We ran r2SCAN+rVV10//rev-vdW-DF2 on the surface reaction SiF4_ad → SiF3_ad + F_ad on Si-terminated NbSi2(10-12) in the presence of 5.2 coadsorbed Cl per nm² (cell cross-section 1.53 nm^2) (remark: not checked against measurements) and found that its reaction energy relative to isolated adsorbed species, without coadsorbate interactions is -0.17 eV.

When Au diffusion along the Σ5(310)[001] STGB in fcc Rh is calculated with RPBE (remark: the same calculation in r2SCAN missed its lab check), the E_seg relative to the most stable bulk Rh site (negative = bound) is -0.59 eV.